LDA predicts that Mg$_3$CaP$_2$N$_6$ (space group P1, triclinic) has a hole effective mass (harmonic mean over directions) of 1.267 m_e.

vdW-DF3-opt2 gives La2In2Se5S (space group Cm) a hole effective mass (harmonic mean over directions) of 0.601 m_e.

PBEsol+D3 predicts that Al$_3$P$_2$As (space group C222, orthorhombic) has a hole effective mass (harmonic mean over directions) of 0.301 m_e.

SG4 predicts that AuRb$_2$Br (space group R-3m, rhombohedral) has a hole effective mass (harmonic mean over directions) of 3.236 m_e.

PBEsol predicts that Zn$_2$PBr (space group I-42d, tetragonal) (remark: doubtful) has a hole effective mass (harmonic mean over directions) of 0.685 m_e.

N12-SX predicts that ZrMn$_2$CdO$_6$ (space group R3, rhombohedral) has a hole effective mass (harmonic mean over directions) of 1.191 m_e and a highest spin moment of any atom of 4.448 μ_B.

PBEsol predicts that Zn$_4$Mg$_2$SeTe$_5$ (space group P3m1, trigonal) has a hole effective mass (harmonic mean over directions) of 0.258 m_e, a Voigt–Reuss–Hill shear modulus of 17.74 GPa, an isotropic Young's modulus in the Voigt–Reuss–Hill (VRH) scheme of 47.14 GPa, an elastic stiffness constant C$_{11}$ of 73.83 GPa and an elastic stiffness constant C$_{12}$ of 31.79 GPa.

mBJ predicts that LiNa$_3$Cs$_4$Se$_4$ (space group I-42m, tetragonal) has a hole effective mass (harmonic mean over directions) of 1.492 m_e.